Simulation summary

| compound | symmetry | theory | net magnetic moment [μB per atom] |
|---|---|---|---|
| GeNi₄Zn₃ | C2/m, No. 12 | DFT-r2SCAN | 0.00 |